First-principles data

- BiIrS (P21/c): r²SCAN magnitude of C_Q(Ir) 129 MHz, maximum iridium nuclear quadrupole resonance (NQR) frequency 69.1 MHz
- LuOs3B2 (P6/mmm): r²SCAN magnitude of C_Q(Os) 350 MHz, maximum osmium nuclear quadrupole resonance (NQR) frequency 193 MHz, electric field gradient V_zz at B -0.13 ×10²¹ V/m², magnitude of C_Q(B) 0.124 MHz, maximum boron nuclear quadrupole resonance (NQR) frequency 0.062 MHz
- CeCoOs (Imma): r²SCAN magnitude of C_Q(Os) 498 MHz, maximum osmium nuclear quadrupole resonance (NQR) frequency 256 MHz
- La2Mg4RuIr (Amm2): r²SCAN magnitude of C_Q(Ir) 581 MHz, maximum iridium nuclear quadrupole resonance (NQR) frequency 297 MHz
- TiIr4Al3 (I4/mmm): r²SCAN magnitude of C_Q(Ir) 229 MHz, maximum iridium nuclear quadrupole resonance (NQR) frequency 115 MHz
- RbHg2Se2I (Cmcm): r²SCAN+rVV10 magnitude of C_Q(Hg) 604 MHz, maximum mercury nuclear quadrupole resonance (NQR) frequency 303 MHz
- Ca3AuAl3Sn2 (P-62m): r²SCAN magnitude of C_Q(Au) 13.7 MHz, maximum gold nuclear quadrupole resonance (NQR) frequency 6.87 MHz
- Li4CrOsO6 (C2): r²SCAN+U magnitude of C_Q(Os) 45.5 MHz, maximum osmium nuclear quadrupole resonance (NQR) frequency 24.6 MHz
- MgAu2F12 (P-4m2): r²SCAN+rVV10 magnitude of C_Q(Au) 242 MHz, maximum gold nuclear quadrupole resonance (NQR) frequency 121 MHz
- CaOsBr6 (C2/m): r²SCAN+rVV10 magnitude of C_Q(Os) 758 MHz, maximum osmium nuclear quadrupole resonance (NQR) frequency 379 MHz
- Ca3Ir4Si4 (I-43m): r²SCAN magnitude of C_Q(Ir) 141 MHz, maximum iridium nuclear quadrupole resonance (NQR) frequency 70.5 MHz
- Ti3CoIr2GaAl2 (Amm2): r²SCAN magnitude of C_Q(Ir) 428 MHz, maximum iridium nuclear quadrupole resonance (NQR) frequency 215 MHz
- EuYbHg2Bi4 (I4mm): r²SCAN+rVV10 magnitude of C_Q(Hg) 70.6 MHz, maximum mercury nuclear quadrupole resonance (NQR) frequency 35.3 MHz
- ScIrSi3 (I4mm): r²SCAN magnitude of C_Q(Ir) 172 MHz, maximum iridium nuclear quadrupole resonance (NQR) frequency 86.1 MHz
- Ti2AuSn (P4/mmm): r²SCAN magnitude of C_Q(Au) 380 MHz, maximum gold nuclear quadrupole resonance (NQR) frequency 190 MHz
- ScIrAl2 (Cmcm): r²SCAN magnitude of C_Q(Ir) 153 MHz, maximum iridium nuclear quadrupole resonance (NQR) frequency 76.4 MHz
- HfIrPtZn (I-4m2): r²SCAN magnitude of C_Q(Ir) 159 MHz, maximum iridium nuclear quadrupole resonance (NQR) frequency 79.3 MHz, electric field gradient V_zz at Pt 13.2 ×10²¹ V/m², EFG asymmetry (Pt) 0.00
- LiLa4AuO8 (Cmmm): r²SCAN magnitude of C_Q(Au) 313 MHz, maximum gold nuclear quadrupole resonance (NQR) frequency 157 MHz